1. 4H-stannic sulfide (space group P6_3mc), Fe on the Sn site (Fe_Sn): r2SCAN+rVV10 with HSE06 band edges (0/+) donor level above the valence band 0.49 eV, (0/+) donor level below the conduction band 1.66 eV, (−/0) acceptor level above the valence band 1.45 eV, (−/0) acceptor level below the conduction band 0.71 eV
2. ordered Mg0.5Zn0.5Te (space group P-4m2), Al on the Mg site (Al_Mg): DD-RSH-CAM (−/+) transition level above the valence band 2.76 eV, (−/+) transition level below the conduction band 0.36 eV
3. Pt2SnS6 (space group C2/m), samarium substituting for platinum, under the most favorable growth conditions for the defect: r2SCAN+rVV10 with HSE06 band edges (remark: further charges may be stable) defect formation energy with EF halfway between the VBM and CBM 1.91 eV
4. Y2MgCu2 (space group P4/mbm), (201) surface, ending in Cu over Y: r2SCAN direction-averaged surface stress (tensile positive) 0.5 N/m
5. Al2O7Si2 (space group C2/m), O vacancy (V_O), site 2c at 0 0 0.5, in the growth that favours it most: r2SCAN with HSE06 band edges (remark: further charges may be stable; The perfect crystal gains by a distortion that a defect or a carrier set off in another calculation, so it is probably unstable at 0 K, and these numbers are for the undistorted form; Its formation energy is below zero at every Fermi level, so either the crystal takes up this defect in bulk, or a competing phase that would limit it isn't listed) defect formation energy with EF halfway between the VBM and CBM -0.78 eV
6. (101) Ni2ScSi2 surface (space group I4/mmm), Sc termination above Ni: r2SCAN work function 2.9 eV
7. beta-La2WO6 (space group P212121), interstitial W: HSE06 (5+/6+) transition level above the valence band 2.64 eV, (5+/6+) transition level below the conduction band 2.10 eV, (2+/3+) triple donor level above the valence band 3.23 eV, (2+/3+) triple donor level below the conduction band 1.51 eV, (+/2+) double donor level above the valence band 3.85 eV, (+/2+) double donor level below the conduction band 0.89 eV
8. HgGa4P4Se (space group R3m), Ga on Hg's site: HSE06 (0/+) donor level above the valence band 1.63 eV, (0/+) donor level below the conduction band 0.00 eV
9. Ca5N6Si2 (space group C2/m), Ca vacancy (V_Ca), site 4h at 0 0.24 0.5: r2SCAN with HSE06 band edges (2−/−) double acceptor level above the valence band 0.90 eV, (2−/−) double acceptor level below the conduction band 2.83 eV
10. (310) skutterudite iridium triarsenide surface, half a plane of Ir termination above As, from the bulk band edges: HSE06 ionization potential (IP) 4.3 eV
11. Ba2Ga2MgP4 (space group C2/m), Ga-on-Mg antisite (Ga_Mg), in the growth that favours it most: r2SCAN with HSE06 band edges defect formation energy with EF halfway between the VBM and CBM 0.64 eV
12. A-type lanthanum sesquioxide, Y–Sr defect pair (Y_La–Sr_La): HSE06 (remark: a level of Y_La(-1) may be missing) association energy (n-type limit, EF = Ec, isolated defects minus complex) -0.18 eV